* single B adatom on the Rh(111) surface: GGA-PBEsol nearest-neighbour distance to Rh at the saddle point for the most facile hop 1.89 Å, Δz from the clean surface's topmost atom, at the saddle point of the hop with the lowest activation energy 1.20 Å, Bader charge at the transition state for the most favourable hop 0.44 e, magnitude of the adatom's Hirshfeld magnetic moment (spin only) at the easiest hop's transition state 0.00 μB